crystal & space group & case & functional & remark & result \\
\hline
B31 nickel monosilicide & - & point defect Al$_{Si}$, 1 in 16 & RPBE & - & D(E) averaged from about 0.4 eV below to about 0.4 eV above E$_F$ 0.290 states/eV per atom \\
ThCr2Si2-type BaPd$_2$As$_2$ & - & - & r2SCAN+rVV10 & - & D(E) averaged from about 0.4 eV below to about 0.4 eV above E$_F$ 0.461 states/eV per atom \\
CrH2 & Fm-3m & - & PBEsol & not the ground state & D(E) averaged from about 0.4 eV below to about 0.4 eV above E$_F$ 0.635 states/eV per atom; DOS spin polarization near E$_F$ 18.59 %; largest local spin magnetic moment μ$_{spin}$ 0.815 μB \\
GaAlNAs & P3m1 & - & r2SCAN & doubtful & D(E) averaged from about 0.4 eV below to about 0.4 eV above E$_F$ 0.093 states/eV per atom \\
Si$_3$C & R3m & point defect B$_{C}$, 6.25% B & LDA & - & D(E) averaged from about 0.4 eV below to about 0.4 eV above E$_F$ 0.207 states/eV per atom \\
NbTiSiGe & Pmmm & - & PBE+SOC & - & D(E) averaged from about 0.4 eV below to about 0.4 eV above E$_F$ 0.523 states/eV per atom \\
Nb$_2$WMoS$_8$ (niobium tungsten molybdenum sulfide) & Pmm2 & - & r2SCAN+rVV10 & - & D(E) averaged from about 0.4 eV below to about 0.4 eV above E$_F$ 0.462 states/eV per atom \\
In$_2$NSb & P$\bar{4}$m2 & point defect S$_{N}$, 1 in 8 & r2SCAN & - & D(E) averaged from about 0.4 eV below to about 0.4 eV above E$_F$ 0.320 states/eV per atom \\